Formula, Symmetry, Case, Theory, Remark, Result
NbNi2, P63/mmc, "(10-10) surface, 8.2 Å film", HSE03, -, D(E) averaged from about 0.2 eV below to about 0.2 eV above EF 0.931 states/eV per atom
Ru3GeSi2, P4/mmm, -, r²SCAN+rVV10, -, D(E) averaged from about 0.2 eV below to about 0.2 eV above EF 0.149 states/eV per atom
TaPd2, -, "(001) slab, about 12 Å thick, with Ni for the outermost Pd", TM, -, D(E) averaged from about 0.2 eV below to about 0.2 eV above EF 0.785 states/eV per atom
Co3AuSn2, P-3m1, "(10-10) surface, 3.7 Å film", DFT (r2SCAN), doubtful, D(E) averaged from about 0.2 eV below to about 0.2 eV above EF 0.644 states/eV per atom
LaAuInGa2 (100), "Imm2, No. 44", 4.3 Å film, DFT (r2SCAN), -, D(E) averaged from about 0.2 eV below to about 0.2 eV above EF 0.464 states/eV per atom
LaYGa2 (110), "P4/mmm, No. 123", 20.5 Å film, optB88-vdW, -, D(E) averaged from about 0.2 eV below to about 0.2 eV above EF 0.566 states/eV per atom
Mn2Ge, -, "(10-10) film, about 14 Å thick, with Ni for the outermost Mn", DFT (r2SCAN), -, D(E) averaged from about 0.2 eV below to about 0.2 eV above EF 0.559 states/eV per atom; spin polarisation near the Fermi level -24.52 %; maximum local spin moment 3.726 μB
Zr2GaN (11-20), "R3m, No. 160", 6.4 Å film, hybrid DFT (HSE06), -, D(E) averaged from about 0.2 eV below to about 0.2 eV above EF 0.541 states/eV per atom